Nb2TaV2Al (C2/m), shear strain of +4.5% between the [001] and [010] directions / r²SCAN / calculated energy band gap: 0.0 eV